{"compound": "orthorhombic PdSc6C4", "space_group": "#63", "method": "DFT-r2SCAN", "imaginary part of the interband dielectric function at 3 eV": 9.7, "imaginary part of the interband dielectric function at 5 eV": 7.6}
{"compound": "orthorhombic Zn2Ag2La3", "space_group": "#71", "method": "DFT-r2SCAN", "imaginary part of the interband dielectric function at 3 eV": 6.7, "imaginary part of the interband dielectric function at 5 eV": 4.9}